Within r2SCAN meta-GGA, Cs2Pb(NO3)2Cl2 (No. 141) is found to have a cesium 5p occupation number per atom of 6.0, an occupied Cs 5p band center relative to the valence band maximum of -6.95 eV, a lead 6s occupation number per atom of 2.0, an occupied Pb 6s band center relative to the valence band maximum of -6.02 eV, a lead 6p occupation number per atom of 0.9 and an occupied Pb 6p band center relative to the valence band maximum of -3.30 eV.